Task: estimate the rev-vdW-DF2 result for the elementary step C2H4_ad → 2 CH2_ad on Si-terminated NiSi2(111) (remark: this method missed its lab check; the barrier may be too low, as DFT didn't follow the whole path).
Answer: activation barrier relative to the adsorbed reactant 1.66 eV and ETS relative to the gas-phase reactant 0.53 eV

Q: What does r2SCAN+rVV10//rev-vdW-DF2 give for Al–CH3CH(CH2)CH3 bond scission in Al(CH3CH(CH2)CH3)2Cl* yielding Al(CH3CH(CH2)CH3)Cl* and CH3CH(CH2)CH3* on the Al/Ni-terminated NiAl(110) slab (remark: the same calculation in rev-vdW-DF2 missed its lab check)?
A: The activation barrier relative to the adsorbed reactant is 0.27 eV and the ETS relative to the gas-phase reactant is -1.39 eV.

Q: What does rev-vdW-DF2 give for SiCl2F2* dissociation to SiClF2* + Cl* on Si-terminated PtSi(011) (cell axes ordered b < a < c) (remark: this method missed its lab check)?
A: The activation barrier relative to the adsorbed reactant is 0.48 eV and the ETS relative to the gas-phase reactant is 0.15 eV.

Q: What does r2SCAN+rVV10//rev-vdW-DF2 give for CHCHCHCCCHO* dissociation into CHCCCHO* and C2H2* on Mo(110) (remark: the same calculation in rev-vdW-DF2 missed its lab check)?
A: The activation barrier relative to the adsorbed reactant is 0.38 eV.

Q: What does rev-vdW-DF2 give for the dissociation of SiCl3N(C(CH3)(NCH3))(CH3)* into Me-amd* and SiCl3* on Co/Si-terminated CoSi(100) (Me-amd: N,N'-dimethylacetamidinate) (remark: this method missed its lab check; a lower, chelated state may have been missed; DFT didn't follow the whole path)?
A: The activation barrier relative to the adsorbed reactant is 0.20 eV.

Task: estimate the optB88-vdW//rev-vdW-DF2 result for surface decomposition of SiHI* to SiH* + I* on the Si termination of tetragonal-phase MoSi2(112) (remark: the same calculation in rev-vdW-DF2 missed its lab check; the surface itself rearranges).
Answer: activation barrier relative to the adsorbed reactant 0.20 eV

Task: estimate the RPBE//rev-vdW-DF2 result for *SiH2Cl → *SiH2 + *Cl on the Co/Si-terminated CoSi2(110) facet.
Answer: activation barrier relative to the adsorbed reactant 0.63 eV

Q: What does RPBE//rev-vdW-DF2 give for the loss of one H atom from adsorbed SiH4 to the Ru(0001) surface, leaving SiH3* and H*, at an oxygen precoverage of 7.9 atoms per nm² (simulation cell of 1.02 nm² in the surface plane) (remark: it may split as it lands)?
A: The activation barrier relative to the adsorbed reactant is 0.00 eV.